According to HSE06, a (110) slab of W$_3$RuIr$_2$ [P4/mmm] (7.8 Å film) has a computed band gap E$_g$ of 0.00 eV. At the r2SCAN level, InGa$_2$BP$_4$ [Amm2] shows a bulk modulus K of 88 GPa.